Within r²SCAN, intermetallic ScHf6Zr (Amm2, No. 38) is found to have an avg. Bader vol. (Sc) of 12.8 Å³, an avg. Bader vol. (Hf) of 24.5 Å³ and an avg. Bader vol. (Zr) of 21.2 Å³. Within r2SCAN+rVV10, PuH2Cl6 (C2/c, No. 15) is found to have an effective density of states for holes at T = 300 K of 5.7e+20 cm⁻³, an E(VB) − E(VB−1) in the spin channel of the valence-band maximum of 0.00 eV and an E_VBM − E_VBM(opposite spin) of 0.34 eV. the rubidium barium chromium fluoride RbBaCrF6 (Imma, No. 74) was studied in r2SCAN+U, where its saturation magnetization equals 0.22 T. Within r²SCAN, intermetallic Y5PdAl4 (P4/mmm, No. 123) is found to have an enthalpy of formation of -0.53 eV atom⁻¹. MgIO3Cl (Cmce, No. 64) was studied in r2SCAN+rVV10, where its enthalpy of formation equals -1.37 eV atom⁻¹. BaCa2MgIn4 (R-3m) was studied in r²SCAN, where its avg. Bader vol. (Ba) equals 33.3 Å³, its avg. Bader vol. (Ca) equals 15.8 Å³, its avg. Bader vol. (Mg) equals 10.1 Å³ and its avg. Bader vol. (In) equals 44.1 Å³. intermetallic RbCdIn6 (P4/mmm, No. 123) was studied in r²SCAN, where its ε′(633 nm) equals -6.9 and its imaginary part of the dielectric function at 633 nm equals 18. the barium palladium antimonide BaPd2Sb2 (P21/m, No. 11) was studied in r2SCAN+rVV10, where its shortest Pd–Sb distance equals 2.68 Å and its shortest Ba–Pd distance equals 3.40 Å. Within r²SCAN, PdRb2Br3F (Amm2, No. 38) is found to have a r2SCAN band gap before spin-orbit correction of 1.40 eV. the cerium palladium sulfide Ce2PdS4 (Fdd2, No. 43) was studied in r2SCAN shifted to the HSE06 gap, where its long-wavelength refractive index equals 4.74, its ε∞ equals 22.5, its optical constant n at 589 nm equals 2.62, its long-wavelength birefringence equals 0.992, its birefringence at 589 nm equals 0.262 and its direct optical absorption onset E_onset at 1 μm⁻¹ equals 0.41 eV. Within r²SCAN, MnFeSi (Pnma) is found to have an electric field gradient Vzz at Mn of 2.05 ×10²¹ V/m², an electric field gradient asymmetry η at the manganese nucleus of 0.50, an absolute value of the nuclear quadrupole coupling constant of manganese of 16.4 MHz, a highest NQR transition frequency for Mn of 4.70 MHz, an electric field gradient Vzz at Fe of -2.30 ×10²¹ V/m² and an electric field gradient asymmetry η at the iron nucleus of 0.05. Within r²SCAN, intermetallic Ca4AgGa3 (Pmm2, No. 25) is found to have a stiffness matrix element C44 of 31.0 GPa, a stiffness matrix element C55 of 21.4 GPa and a stiffness matrix element C66 of 35.5 GPa. CsGeH (P21/m, No. 11) was studied in r2SCAN+rVV10, where its E_above_hull equals 17 meV per atom, its atomization energy per atom equals 2.65 eV atom⁻¹ and its crystal density equals 4.22 g/cm³. Within r2SCAN+U, Ni3Li3IO8 (R-3m, No. 166) is found to have an electric field gradient Vzz at Li of -0.119 ×10²¹ V/m², an electric field gradient asymmetry η at the lithium nucleus of 0.48, an absolute value of the nuclear quadrupole coupling constant of lithium of 0.115 MHz, a highest NQR transition frequency for Li of 0.060 MHz, an electric field gradient Vzz at Ni of -11.2 ×10²¹ V/m² and an electric field gradient asymmetry η at the nickel nucleus of 0.03. the copper indium germanide Cu4InGe (F-43m, No. 216) was studied in r²SCAN, where its electronic density of states at the Fermi level N(EF) equals 0.23 per eV per atom. intermetallic Ca5Pt3 (I4/mcm, No. 140) was studied in r²SCAN, where its ε′(633 nm) equals -4.2 and its imaginary part of the dielectric function at 633 nm equals 14. Within r²SCAN, the hafnium tantalum nitride Hf3Ta3N (Fd-3m, No. 227) is found to have an avg. Bader vol. (Hf) of 15.6 Å³, an avg. Bader vol. (Ta) of 21.0 Å³ and an avg. Bader vol. (N) of 12.8 Å³. the zirconium vanadium oxide ZrVO4 (P21/c, No. 14) was studied in r2SCAN+U, where its ratio of bulk to shear moduli (K/G) equals 2.11, its P-wave velocity VP equals 8.52 km s⁻¹, its transverse speed of sound equals 4.59 km s⁻¹, its average sound velocity equals 5.12 km s⁻¹, its θD equals 680 K and its minimum lattice thermal conductivity equals 2.0 W/m-K. intermetallic HfTi2Rh3 (P4/mmm, No. 123) was studied in r²SCAN, where its ε′(633 nm) equals 1.6 and its imaginary part of the dielectric function at 633 nm equals 19. Within HSE06, the strontium rhodium titanium oxide Sr3RhTi2O9 (P4/mmm, No. 123) is found to have a largest unsigned sphere-projected magnetic moment among rhodium sites of 0.54 Bohr magnetons and a largest unsigned sphere-projected magnetic moment among oxygen sites of 0.18 Bohr magnetons. Within r²SCAN, intermetallic ScZr5Rh6 (Cmmm, No. 65) is found to have a Fermi-level DOS projected onto Sc 3d orbitals (per eV per Sc atom) of 0.52, a Fermi-level DOS projected onto Zr 4d orbitals (per eV per Zr atom) of 0.89 and a Fermi-level DOS projected onto Rh 4d orbitals (per eV per Rh atom) of 0.69. the rubidium niobium selenide Rb3NbSe4 (I-43m, No. 217) was studied in HSE06, where its calculated minimum direct band gap equals 2.61 eV and its calculated band gap with SOC equals 2.54 eV. WCs2Cl4F2 (C2/m, No. 12) was studied in r2SCAN+U+rVV10, where its avg. Bader charge (Cs) equals 0.89 e, its avg. Bader charge (W) equals 2.38 e, its avg. Bader charge (Cl) equals -0.67 e and its avg. Bader charge (F) equals -0.74 e. the titanium iron cobalt antimonide Ti2FeCoSb2 (P-4m2, No. 115) was studied in r²SCAN (remark: metallic, and in good metals electrons carry most of the heat), where its ratio of bulk to shear moduli (K/G) equals 1.74, its P-wave velocity VP equals 5.60 km s⁻¹, its transverse speed of sound equals 3.19 km s⁻¹, its average sound velocity equals 3.55 km s⁻¹, its θD equals 409 K and its minimum lattice thermal conductivity equals 1.0 W/m-K. Within r²SCAN, intermetallic Ba2IrPdGa6 (R-3m, No. 166) is found to have an enthalpy of formation of -0.58 eV atom⁻¹. Within r²SCAN, Sc4RhPt2 (R-3m) is found to have an avg. Bader vol. (Sc) of 11.2 Å³, an avg. Bader vol. (Rh) of 22.5 Å³ and an avg. Bader vol. (Pt) of 33.4 Å³. intermetallic Ca8Pd2Ag (Cm, No. 8) was studied in r²SCAN, where its Pd 4d PDOS per atom integrated over occupied states equals 9.7, its centre of gravity of the occupied Pd 4d states with respect to the Fermi energy equals -3.05 eV, its Ag 4d PDOS per atom integrated over occupied states equals 9.9 and its centre of gravity of the occupied Ag 4d states with respect to the Fermi energy equals -4.96 eV. The 193Ir Mössbauer spectrum of Cr3MnIr12 (P4/mmm) was studied in r²SCAN, where its average Mössbauer isomer shift (IS) referenced to iridium metal equals 0.62 mm/s. Within r²SCAN, recoil-free γ-ray resonance absorption by antimony-121 in strontium palladium antimonide SrPd5Sb3 (Cmcm, No. 63) is found to have a mean IS (vs. InSb) of 1.47 mm/s. Ca3Pd8Au (R3m) was studied in r²SCAN, where its R at λ = 450 nm equals 51 %, its R at λ = 550 nm equals 56 %, its R at λ = 633 nm equals 59 % and its R at λ = 650 nm equals 60 %. Within r2SCAN+rVV10, the yttrium aluminum telluride YAlTe3 (Ama2, No. 40) is found to have an Y 4d PDOS per atom integrated over occupied states of 1.8, an Al 3p PDOS per atom integrated over occupied states of 1.8, a Te 5s PDOS per atom integrated over occupied states of 1.7, an occupied Te 5s band centre relative to the VBM of -10.67 eV, a Te 5p PDOS per atom integrated over occupied states of 4.5 and an occupied Te 5p band centre relative to the VBM of -2.03 eV. Within r²SCAN, intermetallic Sr2Pt3AgZn4 (P-4m2, No. 115) is found to have a ρλ product along the least favorable axis of 29.8 ×10⁻¹⁶ Ω m².